With r²SCAN, we obtain for an In atom (bonded to 5 O at 2.06 to 2.25 Å) in low-density amorphous InGaZnO4 (4.75 g/cm³) (defect-free, quenched sample 3) (remark: such values missed their lab check, which had only other elements; a learned potential made the glass) a ¹¹⁵In quadrupolar coupling constant C_Q of 310 MHz and an electric field gradient asymmetry parameter of 0.69. Calculations on amorphous SiO2 with 2.1 OSiMe3 and 2.1 OH per nm² with HSE06 ΔSCF on r2SCAN+rVV10 geometries (remark: its lab check passed, but had no case like this; one small patch, and a learned potential made the glass; the surface is metastable, as it has a lower form) yield a bulk-like Si 2p3/2 binding energy at about 7 Å depth (vacuum-level reference, calibrated using one measured line) of 108.42 eV and a bulk-like O 1s binding energy at about 7 Å depth (vacuum-level reference, calibrated using one measured line) of 537.54 eV.